Calculated properties

Ba2AuN in R-3m by r2SCAN → ΔH_f -0.68 eV per atom
lithium fluoride (LiF) in I4/mmm, point defect V(Li)⁰, 32-atom supercell at -1.6% equibiaxial strain parallel to (001), F-rich growth conditions by SevenNet-0 (machine-learned potential) → E_form -0.15 eV
FeCo2Pt3Ni2 in P4mm by optB88-vdW → near-Fermi-level density of states (DOS, window half-width ≈ 0.4 eV) 1.282 states/eV per atom, degree of spin polarisation around E_F -46.13 %, highest spin magnetic moment among all atomic sites 2.791 μB
LaRhAl5 in P4/mmm, point defect V(La)⁰, 28-atom supercell by PBEsol+DMFT → largest screened d-shell local moment in the paramagnetic phase 0.032 μB, largest equal-time local magnetic moment of any d shell 1.115 μB
tungsten ditelluride (WTe2), point defect Se(Te) in a sheet, dopant: Se, 7.14% by HSE06 (remark: doubtful) → ionization potential (IP) 5.05 eV
C3Se2Cl4 in P21/m, point defect Cl(Se)⁰, 36-atom supercell by rVV10 → computed widest DOS gap near the Fermi level E_F 1.252 eV, computed ε(lowest unoccupied) − ε(highest occupied) 0.208 eV
Fe3Ni5 in Cmmm, Zn substituting for Ni (site 2 of 3), 1 in 20 by SevenNet-0 (machine-learned potential) → energy of substitution 0.03 eV
IrAuSn4 in P4/mmm, (101) surface plane, 15.0 Å thick film by r2SCAN → near-Fermi-level density of states (DOS, window half-width ≈ 0.2 eV) 0.378 states/eV per atom